First-principles data

intergranular diffusion of Al in fcc Ir along the (321)[1̄11] symmetric tilt CSL boundary (Σ7) / RPBE (remark: the same calculation in r2SCAN missed its lab check) / activation energy Q for diffusion parallel to [1̄11], incl. any defect formation 2.38 eV / activation energy Q for diffusion parallel to [14̄5], incl. any defect formation 2.50 eV / change in diffusion activation energy from bulk to boundary (direction of lowest activation energy) -1.47 eV / minimum Q_gb plus segregation energy, relative to lattice diffusion -1.60 eV
Zr grain-boundary diffusion in fcc Cu along the Σ5 (310)[001] symmetric tilt boundary / RPBE (remark: the same calculation in r2SCAN missed its lab check; may depend on the cell's width) / activation energy Q for diffusion parallel to [001], incl. any defect formation 1.95 eV / change in diffusion activation energy from bulk to boundary (direction of lowest activation energy) 0.57 eV / minimum Q_gb plus segregation energy, relative to lattice diffusion -0.83 eV
in-plane diffusion of Mg in the Σ3 (112)/[11̄0] symmetric tilt GB of BCC Mo / PBEsol (remark: the same calculation in r2SCAN missed its lab check) / activation energy Q for diffusion parallel to [11̄0], incl. any defect formation 3.86 eV / activation energy Q for diffusion parallel to [111̄], incl. any defect formation 3.66 eV / change in diffusion activation energy from bulk to boundary (direction of lowest activation energy) -0.49 eV / minimum Q_gb plus segregation energy, relative to lattice diffusion -0.47 eV
W diffusion along the (21-31) twin boundary in hcp Ru / RPBE (remark: the same calculation in r2SCAN missed its lab check) / activation energy Q for diffusion parallel to [1̄21̄3̄], incl. any defect formation 2.98 eV / activation energy including any defect formation (in the plane, perpendicular to [-12-1-3]) 3.06 eV / change in diffusion activation energy from bulk to boundary (direction of lowest activation energy) -1.92 eV / minimum Q_gb plus segregation energy, relative to lattice diffusion -2.13 eV
diffusion of palladium in bulk rhodium / RPBE (remark: the same calculation in r2SCAN missed its lab check) / overall diffusion activation energy (migration plus any defect formation) 3.31 eV
B diffusion along the bcc-W Σ13 (431)[1̄11] symmetrical tilt grain boundary / r2SCAN (remark: this method missed its lab check) / activation energy Q for diffusion parallel to [1̄11], incl. any defect formation 0.95 eV / activation energy Q for diffusion parallel to [25̄7], incl. any defect formation 3.20 eV / change in diffusion activation energy from bulk to boundary (direction of lowest activation energy) -0.75 eV / minimum Q_gb plus segregation energy, relative to lattice diffusion -4.06 eV
Mg diffusion along the coincidence interface of Cu(111) with N-terminated WC-type TaN(0001), matched at 4:3 surface cells, rotated by 30°, TaN strained by -0.6% and -0.6% / r2SCAN (remark: this method missed its lab check; an idealized interface) / activation energy Q for diffusion parallel to [1̄01], incl. any defect formation 0.87 eV / activation energy Q for diffusion parallel to [12̄1], incl. any defect formation 0.87 eV / change in diffusion activation energy from bulk to boundary (direction of lowest activation energy) -0.91 eV / minimum Q_gb plus segregation energy, relative to lattice diffusion -2.07 eV
Cu grain-boundary diffusion in fcc Al along the Σ5 (310)[001] symmetric tilt boundary / r2SCAN (remark: this method missed its lab check) / activation energy Q for diffusion parallel to [001], incl. any defect formation 0.73 eV / activation energy Q for diffusion parallel to [13̄0], incl. any defect formation 1.39 eV / change in diffusion activation energy from bulk to boundary (direction of lowest activation energy) -0.66 eV / minimum Q_gb plus segregation energy, relative to lattice diffusion -1.10 eV